1. AlYSn2 (I4/mmm): MS-PBEl density of states within about 0.2 eV of the Fermi level 0.400 states/eV per atom, mean Fermi velocity 8.017 10⁵ m/s
2. BaAuInGe2 (I-4m2, #119): BLYP density of states within about 0.2 eV of the Fermi level 0.248 states/eV per atom